With HSE06, we obtain for a missing boron atom (v_B) in h-boron nitride in P6_3/mmc, no. 194 (net spin moment: 1 μB for charge -2, 0 μB for charge -3, metastable defect configuration for charge -2) (remark: an unsure charge correction; such values missed their lab check) a relaxation energy (charge -2, from the geometry of charge -3) of 1.33 eV and a relaxation energy (charge -3, from the geometry of charge -2) of 0.64 eV.
With r2SCAN+rVV10, we obtain for the reaction Si-H + H2S → Si-SH + H2 of one molecule with one Si-H bond in hydrogenated amorphous silicon carbide (a-SiC:H, 42 at.% H, Si40C44H60 cell) (at one 1.49 Å bond picked as typical, with the attacked Si bonded to 2 H and 2 C, and the leaving H to 1 Si, with the molecule beside it, before it reacts) (remark: the glass is a bond-switching model) a distance from the attacked Si to the leaving H of 1.49 Å, a distance from the attacked Si to the molecule's S of 3.62 Å, a distance from the molecule's S to the transferred H of 1.34 Å and a distance from the leaving H to the transferred H of 3.92 Å.
With B3LYP-D4/C-PCM, we obtain for Int-1 of aqueous Hf–O bond breaking in the HfO2 model cluster Hf(OH)F2–OHf(OH)3 by HF plus H3O⁺ (3 further explicit waters, etchant at 1 mol/L, its parts already together, a path on which the metal first binds the new group; at this point: with the bond whole and a new group other than water on the metal) a Hf-O distance (bond to the leaving group) of 1.961 Å.
With PBEsol with a finer k-mesh on r2SCAN+rVV10 geometries, we obtain for an orthorhombic (Pca2_1) Hf0.5Zr0.5O2(001) ferroelectric capacitor with Mo(110) electrodes at zero bias (8 cation planes thick, ordered alloy, bcc Mo strained to fit the film, abrupt single-domain model, polarization relative to cubic fluorite, Pt replacing the metal in the top electrode's first plane, P pointing toward the top interface) (remark: the same calculation in HSE06 missed its lab check; an electrode reconstructed) an electron barrier (interface that the polarization points away from) of 1.56 eV, an electron barrier (interface that the polarization points toward) of 2.88 eV, a hole barrier (interface that the polarization points away from) of 2.53 eV and a hole barrier (interface that the polarization points toward) of 1.22 eV.
Calculations on the aqueous conversion of [Hf(C2H2O3)(H2O)6]²⁺ (dodecahedral, singlet, ligand bound by 1 alcohol O and 1 carboxyl O) to [Hf(C2H3O3)(OH)(H2O)5]²⁺ (dodecahedral, singlet, ligand bound by 1 alcohol OH and 1 carboxyl O, protonated at coordinated alcohol O) (balanced by liquid water; ligand, in any protonation state: glycolate) with LC-ωPBE-D3(BJ)/SMD//B3LYP-D4 with no outer waters (remark: not checked against measurements) yield a standard Gibbs energy change at 25 °C of 3.5 kJ/mol.
Calculations on a reconstruction of the clean β-phase Si3N4 (0001) face, after HF adsorption (1.3 molecules nm⁻²) (surface unit cell of 1.50 nm²) with r2SCAN+rVV10 (remark: from a provisional projection) yield a mean F-Si ICOHP (added F bonded to 1 Si) of -8.98 eV and a mean F-Si bond order ICOBI (added F bonded to 1 Si) of 0.67.
Calculations on the reaction Si2Cl6* → 2 SiCl3* on Ni-terminated δ-Ni2Si(100) (axes b < a < c) precovered with 13.4 Si per nm² (1.05 nm² cell) with harmonic transition-state theory on RPBE//rev-vdW-DF2 (remark: a lower path, on which other bonds change too, may exist; only an estimate, as no saddle converged) yield a log10 of the reaction probability per collision from the gas (300 °C) of -21.6.
Calculations on an ordered monolayer of the thiol C11H25NS (R-SH → RS* + ½ H2, R = 11-aminoundecyl) on bare (100)-oriented TiN surface (packing density 4.48 molecules/nm², 2 per supercell) with rev-vdW-DF2 (remark: this kind of calculation missed its lab check; such changes were mostly too negative) yield a change in work function on coating of 1.12 eV.
Calculations on the bimolecular gas-phase exchange SnHCl3 + SiH4 → SnH2Cl2 + SiH3Cl with PBE0-D3(BJ)//ωB97X-D3(BJ) (remark: not checked against measurements) yield a reaction enthalpy at 298 K of -8.4 kJ/mol.
With ωB97X-D3(BJ), we obtain for the gas-phase proton-transfer reaction WH3(O)Cl + H2 → WH4(O) + HCl a W-Cl distance (reacting bond in the first reactant) of 2.27 Å, a W-Cl Mayer bond order (reacting bond in the first reactant) of 1.09, a Hirshfeld charge on the W in the first reactant of 0.56 e, a H-H distance (reacting bond in the second reactant) of 0.76 Å and a H-H Mayer bond order (reacting bond in the second reactant) of 1.00.
With ωB97M(2) with measured sublimation enthalpies and rev-vdW-DF2's formation energy of the solid, we obtain for the reaction Cu(acac)2(g) + Al(CH3)3(g) + 5/2 H2(g) → CuAl(s) + 2 CH3C(O)CHCCH2(g) + 3 CH4(g) + 2 H2O(g) (acac: acetylacetonate) (remark: the same calculation in ωB97M-V missed its lab check) a reaction enthalpy at 298 K of 0.48 eV.
With r2SCAN, we obtain for an O atom (bonded to 3 In and 1 Ga; to 2 In and 1 Ga without the defect; 2.85 Å from the defect) at interstitial H (charge -1; as a hydroxyl; nearest metals Ga at 2.5 Å, Ga at 2.6 Å, In at 2.6 Å, Ga at 2.8 Å and In at 2.8 Å) in a-In-Ga-O (cation ratio In:Ga = 1:2) (remark: not checked against measurements; a learned potential made the glass; metals trap two of the electrons, and in HSE06 such forms are almost never as stable as charge +1; includes a lasting rearrangement of the glass; without the cell's charged background, about 0.2 eV higher per unit of positive charge; with the core hole its sign may differ) an initial-state O 1s binding-energy shift (relative to its element's mean in the defect-free film) of 0.45 eV and an initial-state O 1s binding-energy shift (relative to the same atom without the defect) of 0.18 eV.
Calculations on Mo impurity at the bcc W Σ5 (210)[001] symmetric tilt GB (W-site substitution, solute areal density 1.11 nm⁻²) with r2SCAN yield a shortest Mo-W distance of 2.50 Å, a Bader charge of the Mo solute of 0.07 e and an expansion normal to the boundary, relative to the clean one of 0.00 Å.
Calculations on Ta-doped β-Ga2O3 (C2/m, 4.17% of Ga sites substituted, 1.6×10²¹ cm⁻³) (ordered neutral dopants, site CN = 6 (O neighbors), undoped-host lattice (r2SCAN), site sym. m, w/o SOC) with TASK on r2SCAN geometries (remark: not checked against measurements; dopant states pin the Fermi level, so the carrier count is an estimate) yield a mean energy of the lowest majority-spin Ta d level in the conduction band (above the valence band edge) of 5.38 eV, a bottom of the lowest majority-spin Ta d level in the conduction band (above the valence band edge) of 5.24 eV, a top of the lowest majority-spin Ta d level in the conduction band (above the valence band edge) of 5.59 eV, a filling of the lowest majority-spin Ta d level in the conduction band of 13 % and a share on Ta of the lowest majority-spin Ta d level in the conduction band of 73 %.
With RPBE on r2SCAN geometries, we obtain for La migration by the vacancy mechanism in Pd2Si in P-62m (on Pd's site, paired with a vacancy of Pd) (remark: the same calculation in r2SCAN missed its lab check; the whole cell distorts, so it may depend on the cell's size) an activation energy of diffusion at a fixed vacancy concentration of 0.73 eV.
With r2SCAN+rVV10//rev-vdW-DF2, we obtain for the CHC(C)NCCHN* fragmentation step giving CHC(C)N* + CCHN* on a CoSi2(110) slab with an Co/Si mixed termination (remark: not checked against measurements) a reaction energy (each species adsorbed separately) of -1.14 eV.